| Formula | Symmetry | Functional | Result |
|---|---|---|---|
| RbBeCrTe$_3$ | No. 63 | r2SCAN+rVV10 | Cr 3d partial density of states at the Fermi level per eV per Cr atom 0.26; Te 5s partial density of states at the Fermi level per eV per Te atom 0.004; Te 5p partial density of states at the Fermi level per eV per Te atom 0.17 |
| Ba3Al2SnGe | Imm2 | r²SCAN | mean atoms-in-molecules (AIM) charge on Ba 1.18 e; mean atoms-in-molecules (AIM) charge on Al 0.22 e; mean atoms-in-molecules (AIM) charge on Sn -1.95 e; mean atoms-in-molecules (AIM) charge on Ge -2.03 e |
| Y5AuAl4 | P4/mmm | r²SCAN | bare plasma frequency ω$_{pl}$ 3.16 eV; r.m.s. Fermi speed 4.46 ×10⁵ m/s; figure of merit ρ$_{0λ}$ 24.5 ×10⁻¹⁶ Ω m²; ω$_p$,min 2.03 eV; maximum plasma frequency 3.59 eV; resistivity–mean free path product along the best axis 18.7 ×10⁻¹⁶ Ω m² |
| SrTeO$_4$ | No. 13 | r²SCAN | average atomic basin volume of strontium from Bader analysis 16.8 Å^3; average atomic basin volume of tellurium from Bader analysis 9.2 Å^3; average atomic basin volume of oxygen from Bader analysis 15.4 Å^3 |